Simulation summary

[r²SCAN, without spin-orbit coupling, over all directions] Li2AgPO4 in Pmn21, no. 31: mean electron mass = 0.51 electron masses
[rev-vdW-DF2] SbSe in R-3m: energy of formation = -0.21 eV per atom